[r²SCAN + one-dimensional multiphonon theory with HSE06 coupling] diamond cubic Si [Fd3̄m, #227], Ge–N complex (Ge_Si–N_Si), net spin 1 μB at charge 0 and 0 μB at charge -1 (remark: from an extrapolated curve; other routes probably dominate; such values missed their lab check badly, and real capture can be far faster): hole-capture cross section of the -1 charge state at 300 K, direct multiphonon process = 1.5e-15 cm²